First-principles data

Crystal; Case; Theory; Remark; Core-level Nb 3d binding-energy shift (relative to Nb on W's site at charge -1) [eV]
2H-WS2; (Nb_W + N_S) complex, 2H polytype, at the measured lattice, charge 0, atom: Nb with 1 N at 2.03 Å and 5 S at 2.45 to 2.48 Å, part of the defect; PBEsol ΔSCF on r²SCAN geometries; such values missed their lab check, which had only other elements; 0.42